DFT results

| Crystal | Space group | Case | Method | Remark | Result |
|---|---|---|---|---|---|
| melt-quenched amorphous InGaZnO4 (quench rate 3 K/ps) | - | O atom (bonded to 1 In, 1 Ga and 2 Zn; to 2 In, 1 Ga and 1 Zn without the defect; 2.57 Å from the defect) at interstitial H (charge -1; as H on metal; nearest metals Ga at 1.8 Å, In at 1.9 Å, Ga at 2.6 Å, In at 2.8 Å and Zn at 3.5 Å) | HSE06 on r2SCAN geometries | such values missed their lab check; a learned potential made the glass; usually not the lowest form at this charge; includes a lasting rearrangement of the glass; the sign means little, as η is near 1 | quadrupole coupling C_Q of ¹⁷O 3.21 MHz |
| hydroxylated m-HfO2(001) with 7.6 bridging OH/nm² | - | band of the O-H stretch of hydrogen-bonded OH bonded to two Hf (3 modes per cell) at the reacting site before the step O-H* + MoO2Cl2 → O-MoO2Cl* + HCl, in-plane cell area of 1.1 nm² | PBEsol | such values missed their lab check in r2SCAN+rVV10 | harmonic wavenumber (intensity-weighted mean) 3150 cm-1 |
| Rh(111) (clean) | - | band of the antisymmetric C-H stretch of CH3 bonded to Si (6 modes per cell) at the reacting site after the step SiMe3(NMe2) → SiMe3* + NMe2*, in-plane cell area of 1.0 nm² | rev-vdW-DF2 | not checked against measurements; the product may have lower forms | infrared intensity (per cell, field normal to the surface) 20 km/mol |
| a-In–Ga–Zn–O with cation ratio In:Ga:Zn = 1:3:6 | - | O atom (bonded to 1 Ga and 2 Zn; to 1 Ga and 3 Zn without the defect; 3.00 Å from the defect) at interstitial H (charge -1; as a hydroxyl; nearest metals Zn at 2.2 Å, Zn at 2.4 Å, Ga at 2.4 Å, Zn at 2.7 Å and Zn at 2.8 Å) | LAK on r2SCAN geometries | such values missed their lab check; a learned potential made the glass; metals trap two of the electrons, and in HSE06 such forms are almost never as stable as charge +1; includes a lasting rearrangement of the glass | quadrupole coupling C_Q of ¹⁷O 4.29 MHz |
| surface dissociation step HCO* + * → CO* + H* on Hf/N-terminated HfN(100) | - | - | harmonic transition-state theory on r2SCAN+rVV10//rev-vdW-DF2 | the same calculation in rev-vdW-DF2 missed its lab check on barriers; no saddle was found on the path | log10 of the forward rate constant in s⁻¹ (200 °C) 5.6; log10 of the forward rate constant in s⁻¹ (300 °C) 7.2; log10 of the forward rate constant in s⁻¹ (400 °C) 8.3; log10 of the backward rate constant in s⁻¹ (300 °C, per site at unit coverages) 7.7 |
| unmodified rhenium (0001) | - | ordered monolayer of the thiol C18H38S (R-SH → RS* + ½ H2, R = octadecyl) | r2SCAN+rVV10 on rev-vdW-DF2 geometries | this kind of calculation missed its lab check | packing density with the lowest energy per molecule (out of 3.81, 4.36 and 5.08) 4.36 molecules/nm² |
| clean GaAs(110) | - | N atom (in C6H14N; bonded to 2 C, and to Ga of the surface) of the adsorbed product of the step SiH3(NiPr2) → SiH3* + NiPr2*, adsorbate coverage of 0.74 per nm² | HSE06 ΔSCF on r2SCAN+rVV10 geometries | not checked against measurements; the product may have lower forms | core-level N 1s binding-energy shift (relative to N bonded to 2 C and Si in gaseous SiH3(NiPr2)) -1.92 eV |
| hexagonal La2O3 | P-3m1 | Si on La's site next to a vacancy of La, charge -1, spin 1/2, about C1 symmetry, nucleus: La with 7 O at 2.37 to 3.04 Å, 3.04 Å from the atom with the most spin | r2SCAN on HSE06 geometries | this charge is never the stable one | net spin on the atom (in its Voronoi cell) -0.001 electrons |